| crystal | space group | functional | result |
|---|---|---|---|
| Al₄EuPr₃O₁₂ | C2 | r2SCAN | site moments without the 4f moments of Pr (Eu) 6.04 μB |
| PrCeBr₅ | P2₁/m | r2SCAN+rVV10 | site moments without the 4f moments of Pr (Ce) 1.26 μB; site moments without the 4f moments of Pr (Pr) 0.14 μB |